First-principles data

B3LYP-D4/C-PCM with 12 explicit outer waters run on aqueous-phase [Ru(SO4)(H2O)5], octahedral, singlet, ligand bound by 1 sulfuryl O; ligand, in any protonation state: sulfate finished: mean bond length from Ru to the ligand's sulfuryl O = 2.115 Å, mean bond length from Ru to water = 2.158 Å, number of hydrogen bonds donated to the outer waters = 8, number of hydrogen bonds accepted from the outer waters = 8